First-principles data

orthorhombic Pca2_1 Hf0.5Zr0.5O2 with Y and Ti on 12.5% and 6.25% of the cation sites and compensating V_O on 3.12% of the O sites, stress-free, one quasi-random Hf13Zr13Y4Ti2O62 cell, uniform polarization reversal with oxygen crossing the cation planes, through Pbcm by r2SCAN+rVV10 (remark: not checked against measurements) → polarization switching barrier 145.0 meV per formula unit, energy difference between the reversed and initial states at fixed dopant positions 39.2 meV per formula unit, half of the polarisation reversal 2P_s along the c-axis 70.4 μC/cm²
Pca2₁ HfO2 with 18.8% Ce on the cation sites, stress-free, one quasi-random Hf26Ce6O64 cell, uniform polarization reversal with oxygen crossing the cation planes, through Pbcm by HSE06 on r2SCAN+rVV10 geometries (remark: not checked against measurements) → polarization switching barrier 176.0 meV per formula unit
magnesium-doped ZrO2 in the polar Pca2_1 phase, Mg on 6.25% of cation sites with compensating V_O on 3.12% of O sites, stress-free, one quasi-random Zr30Mg2O62 cell, uniform polarization reversal through the tetragonal structure by HSE06 on r2SCAN+rVV10 geometries (remark: not checked against measurements) → polarization switching barrier 13.0 meV per formula unit
barium-doped HfO2 in the polar Pca2_1 phase, Ba on 6.25% of cation sites with compensating V_O on 3.12% of O sites, stress-free, one quasi-random Hf30Ba2O62 cell, lowest unconstrained path found for polarization reversal in 32 formula units by LDA (remark: not checked against measurements) → polarization switching barrier 23.2 meV per formula unit
La-doped wurtzite Al0.83Sc0.17N with La on 4.17% of cation sites, stress-free, one quasi-random Al38Sc8La2N48 cell, uniform polarization reversal through the layered hexagonal structure by LDA (remark: not checked against measurements) → polarization switching barrier 158.5 meV per formula unit, energy difference between the reversed and initial states at fixed dopant positions 0.7 meV per formula unit, half of the polarisation reversal 2P_s along the c-axis 121.5 μC/cm²
polar orthorhombic (Pca21) ZrO2 with Ge on 6.25% of the cation sites, (111) film at -1% biaxial strain, one quasi-random Zr30Ge2O64 cell, lowest unconstrained path found for polarization reversal in 32 formula units by r2SCAN+rVV10 (remark: not checked against measurements; the path passes a structure below both polar states) → polarization switching barrier 2.1 meV per formula unit
wurtzite GaN with B on 16.7% of the cation sites, (0001) film at -3% biaxial strain, one quasi-random Ga40B8N48 cell, uniform polarization reversal through the layered hexagonal structure by PBEsol (remark: not checked against measurements) → polarization switching barrier 452.5 meV per formula unit, energy difference between the reversed and initial states at fixed dopant positions 4.9 meV per formula unit
wurtzite GaN with 12.5% Mg and 12.5% Zr on the cation sublattice, stress-free, one quasi-random Ga36Mg6Zr6N48 cell, lowest unconstrained path found for polarization reversal in 48 formula units by r2SCAN (remark: not checked against measurements) → polarization switching barrier 83.4 meV per formula unit
polar orthorhombic (Pca21) Hf0.75Zr0.25O2 with uncompensated vacancies on 1.56% of the O sites, stress-free, one quasi-random Hf24Zr8O63 cell, uniform polarization reversal through the tetragonal structure by HSE06 on r2SCAN+rVV10 geometries (remark: not checked against measurements) → polarization switching barrier 67.6 meV per formula unit
Ga-doped wurtzite Al0.75Sc0.25N with Ga on 16.7% of cation sites, (0001) film at +3% biaxial strain, one quasi-random Al28Sc12Ga8N48 cell, lowest unconstrained path found for polarization reversal in 48 formula units by PBEsol (remark: not checked against measurements) → polarization switching barrier 54.7 meV per formula unit
nitrogen-doped polar orthorhombic HfO2 (space group Pca2_1), N on 3.12% of anion sites, compensating V_O on 1.56% of O sites, stress-free, Hf32O61N2 cell, lowest unconstrained path found for polarization reversal in 32 formula units by r2SCAN+rVV10 (remark: not checked against measurements) → polarization switching barrier 53.1 meV per formula unit
aluminum-doped Hf0.5Zr0.5O2 in the polar Pca2_1 phase, Al on 6.25% of cation sites with compensating V_O on 1.56% of O sites, (001) film at 0% biaxial strain, one quasi-random Hf15Zr15Al2O63 cell, uniform polarization reversal through the tetragonal structure by r2SCAN+rVV10 (remark: not checked against measurements; the tetragonal structure is distorted) → polarization switching barrier 49.1 meV per formula unit, energy difference between the reversed and initial states at fixed dopant positions 38.3 meV per formula unit, half of the polarisation reversal 2P_s along the c-axis 43.3 μC/cm²